Computed values

Within DFT-PBEsol, monoclinic BiMg2Ba2SbH2 [P2_1/m] is found to have a volume per atom of 25 A^3/atom.
orthorhombic ordered Ta7Si0.5Ge0.5 [Cmmm] was studied in PET-OMat-S (machine-learned potential), where its volume per atom equals 18 A^3/atom.
Within DFT-PBEsol, cubic NiSrBaSbO6 [F-43m] is found to have a volume per atom of 12 A^3/atom.
orthorhombic PdHf2Si2 [Immm] was studied in SevenNet-l3i5 (machine-learned potential), where its volume per atom equals 17 A^3/atom.
triclinic Cu6Pt5Ni3Co2 [P1] was studied in DFT-PBEsol, where its volume per atom equals 12 A^3/atom.
Within PET-OMat-S+D3(BJ) (machine-learned potential), monoclinic Ga3AlSe4TeS [Pm] is found to have a volume per atom of 27 A^3/atom.
Within MACE-MPA-0 (machine-learned potential), rhombohedral Ni2Co2Ru3 [R-3m] is found to have a volume per atom of 12 A^3/atom.
tetragonal Mn4WNb5 [P4/mmm] was studied in MACE-MPA-0 (machine-learned potential), where its volume per atom equals 15 A^3/atom.